Simulation summary

formula & space group & method & result \\
\hline
rhombohedral Ag3 Au8 Sr1 & #160 & r²SCAN & plasma frequency 4.77 eV; Fermi velocity v$_{F}$ (rms) 8.15 ×10⁵ m/s; product of resistivity and mean free path 18.4 ×10⁻¹⁶ Ω m²; lowest Drude plasma frequency 4.35 eV; largest principal plasma frequency 4.96 eV; ρλ product along the best axis 17.3 ×10⁻¹⁶ Ω m² \\
rhombohedral As6 N1 Sr12 & #148 & r2SCAN+rVV10 & shortest Sr–N distance 2.65 Å; shortest Sr–As distance 3.05 Å \\
rhombohedral Ge6 Mn1 Se8 & #148 & r2SCAN+rVV10 & ΔE$_{hull}$ 110 meV atom⁻¹; cohesive energy of the solid 3.53 eV per atom; theoretical density 5.04 g/cm3 \\
tetragonal Co2 Ni1 Rh5 & #139 & r²SCAN & lightness in the CIE L*a*b* color space 89; a* coordinate in CIELAB color space 0.00; colour coordinate b* 2; C* (CIELAB color) 2 \\